the reaction Ta(NH3)Cp(CO)2* → TaCp(CO)2* + NH3* on N-terminated ε-TaN(10-11) was studied in rev-vdW-DF2 (remark: further bonds break past the saddle), where its Ta-N distance in the transition state (breaking bond) equals 3.09 Å, its magnitude of the transition state's imaginary frequency (rigid slab) equals 160 cm-1, its net Bader charge on the adsorbate in the transition state equals -1.23 e and its zero-point correction to the forward barrier equals -0.06 eV.